DFT results

r2SCAN+rVV10 predicts that a PdCoO2(0001)/Pr(0001) junction has a work of separation of 5.26 J/m², a shortest distance across of 2.28 Å and a contact potential of 4.52 eV.
DFT-r2SCAN gives AsCd2F2SbSr2 in Pmma a density of 5.85 g/cm³, an energy above competing phases of 36 meV/atom and a cohesive energy of 3.62 eV/atom.
r2SCAN+rVV10 predicts that CuSnTh in P63/mmc has a density of 9.77 g/cm³, an energy above competing phases of 17 meV/atom, a cohesive energy of 5.16 eV/atom and a states at Fermi level of 0.93 per eV per atom.
r2SCAN+rVV10 gives an Ir(100)/BaSnO3(100) junction, coincidence cell 2 (remark: this method failed a lab check: work of separation) a work of separation of 2.32 J/m².
r2SCAN+rVV10 with HSE06 band edges predicts that VS2/α-In2Se3 monolayer (tetrahedral In down) (remark: this method failed a lab check: a barrier's change between two contacts, against spectra) has an electron barrier of 1.29 eV and a hole barrier of 0.246 eV.
DFT-r2SCAN predicts that Cu2OSc4 in I4/mmm (remark: the magnetic order is undecided) has a net magnetic moment of 0.11 μB per atom.
r2SCAN+rVV10 with HSE06 band edges predicts that the ZnF2(100)/MgSb2O6(100) interface has a valence offset (film less substrate) of -1.30 eV and a conduction offset (film less substrate) of 1.58 eV.
DFT-r2SCAN gives CoFeMnRh in F-43m a strain at the best match to InP(001) that keeps its symmetry of 0.3 %, a smallest cell that fits InP(001) within 2% of 17 Å², a strain at the best simple match to InP(001) that keeps its symmetry of 0.3 % and a strain at the best simple match to InP(001) of 0.3 %.
DFT-r2SCAN gives C3Hf2NTi2 in R3m a shear modulus of 199 GPa and a Young's modulus of 473 GPa.
r2SCAN+rVV10 with HSE06 band edges predicts that the CdCl2(0001)/BaSe(100) interface has a valence offset (film less substrate) of -4.02 eV and a conduction offset (film less substrate) of -1.82 eV.
r2SCAN+rVV10 gives rock salt-structured TaN(110) with a Ru(0001) overlayer a spacing of 2.04 Å.
r2SCAN+rVV10 gives a Ba3GeO(010)/TeO2(100) junction a work of separation of 2.30 J/m², a shortest distance across of 1.89 Å and an interface dipole of -2.05 eV.
r2SCAN+rVV10 with HSE06 band edges predicts that the c-BN(110)/Y2O3(110) interface has a valence offset (film less substrate) of 1.14 eV and a conduction offset (film less substrate) of 1.25 eV.
r2SCAN+rVV10 predicts that a CaCrO4(100)/Pd3P2S8(0001) junction has a work of separation of 0.141 J/m², a shortest distance across of 2.94 Å and an interface dipole of 0.573 eV.
r2SCAN+rVV10 gives Fm-3m Na2S(111) on F-43m InSb(111)A, fit 2 a work of separation of 0.709 J/m², a shortest distance across of 2.73 Å and an interface dipole of -1.82 eV.
DFT-r2SCAN gives 4H-SiC covered by a-Y0.7Al0.3O0.91N0.39 (remark: a learned potential made the glass) an insulator density of 4.47 g/cm³ and an insulator's optical permittivity of 4.16.